Crystal	Space group	Theory	Volume [Å³/atom]
Ta2O3	P4/mmm	r²SCAN	13.8
rhombohedral Sc6WN8	R-3m	r²SCAN	12.3
orthorhombic Ni24Ru3OsZn4	Amm2	r²SCAN	11.2
ScPd2Cd	Fm-3m	r²SCAN	17.2
orthorhombic CsMgH3	Pmmn	r2SCAN+rVV10	16.9
orthorhombic InSnI3	Pnma	r2SCAN+rVV10	39.6
monoclinic Cs2In2Sb2As	P2_1/c	r2SCAN+rVV10	36.6
cubic BaPd3O4	Pm-3n	r²SCAN	13.3